r²SCAN run on Sn5Ge3O8 (space group Imm2), +2.25% biaxial strain in the (001) plane finished: mean electron effective mass = 0.27 m_e
GLLB-SC run on LiC (space group Immm), -2.25% biaxial strain in the (100) plane, other dimensions held (remark: doubtful) finished: mean electron effective mass = 0.74 m_e
LDA run on InGaAlN₃ (space group P3m1) finished: mean electron effective mass = 0.14 m_e
GGA-PBEsol run on GeHfO₄ (space group P312) finished: mean electron effective mass = 0.73 m_e